compound & space group & system & functional & Bader charge of Ga (ground state) [e] & change in the Bader charge of Ga (from the perfect crystal) [e] \\
\hline
wurtzite gallium mononitride & P6$_3$mc, #186 & $\mathrm{Sc_{Ga}}$-$\mathrm{V_{Ga}}$ associate, charge -3, atom: Ga with 4 N at 1.84 to 2.00 Å, 3.1 Å from the defect & r2SCAN & 1.61 & 0.00 \\